DFT results

Ba2RhZn2 in C2/m | r2SCAN | nearest neighbours (Rh–Zn) 2.47 Å | nearest neighbours (Ba–Rh) 3.25 Å
Fe3RhAs4 in Pm, No. 6 | r2SCAN | nearest neighbours (Fe–As) 2.35 Å | nearest neighbours (Rh–As) 2.44 Å
HfFeGa2 in Pnma, No. 62 | r2SCAN | nearest neighbours (Fe–Ga) 2.42 Å | nearest neighbours (Hf–Ga) 2.77 Å
Hg2PdF4 in Immm, No. 71 | r²SCAN+rVV10 | nearest neighbours (Pd–F) 1.97 Å | nearest neighbours (Hg–F) 2.36 Å
Cu6Zn3Ge in P21/m, No. 11 | r2SCAN | nearest neighbours (Cu–Ge) 2.50 Å | nearest neighbours (Cu–Cu) 2.52 Å | nearest neighbours (Cu–Zn) 2.56 Å
Eu3MnAlS7 in P63, No. 173 | r2SCAN | nearest neighbours (Al–S) 2.21 Å | nearest neighbours (Mn–S) 2.40 Å | nearest neighbours (Eu–S) 2.82 Å
Nb4Mo2Sn3C3 in C2/c, No. 15 | r2SCAN | nearest neighbours (Mo–C) 2.15 Å | nearest neighbours (Nb–C) 2.19 Å | nearest neighbours (Mo–Sn) 2.94 Å
NiPdP in P4/nmm, No. 129 | r2SCAN | nearest neighbours (Ni–P) 2.26 Å | nearest neighbours (Pd–P) 2.31 Å
NpCCl in C2/m | r²SCAN+rVV10 | nearest neighbours (C–C) 1.36 Å | nearest neighbours (Np–C) 2.31 Å | nearest neighbours (Np–Cl) 2.83 Å
CaPtSi2 in Cmcm, No. 63 | r2SCAN | nearest neighbours (Si–Si) 2.35 Å | nearest neighbours (Pt–Si) 2.39 Å | nearest neighbours (Ca–Si) 2.96 Å
MgAl8 in I4/mmm, No. 139 | r2SCAN | nearest neighbours (Al–Al) 2.81 Å | nearest neighbours (Mg–Al) 2.88 Å
Na3Er3ThTe8 in R-3m, No. 166 | r²SCAN+rVV10 | nearest neighbours (Er–Te) 3.05 Å | nearest neighbours (Th–Te) 3.14 Å | nearest neighbours (Na–Te) 3.21 Å
KTl2NbS4 in Pmn21, No. 31 | r²SCAN+rVV10 | nearest neighbours (Nb–S) 2.27 Å | nearest neighbours (Tl–S) 2.84 Å | nearest neighbours (K–S) 3.07 Å
RbC6HO4Cl2·2H2O in P21/c, No. 14 | r²SCAN+rVV10 | nearest neighbours (H–O) 0.97 Å | nearest neighbours (C–O) 1.23 Å | nearest neighbours (C–C) 1.37 Å | nearest neighbours (C–Cl) 1.72 Å | nearest neighbours (Rb–O) 2.87 Å
Rb4CrS4 in P42/nmc, No. 137 | r²SCAN+rVV10 | nearest neighbours (Cr–S) 2.20 Å | nearest neighbours (Rb–S) 3.35 Å
alpha1-Cr2P2O7 in C2/c, No. 15 | r²SCAN+U | nearest neighbours (P–O) 1.49 Å | nearest neighbours (Cr–O) 1.97 Å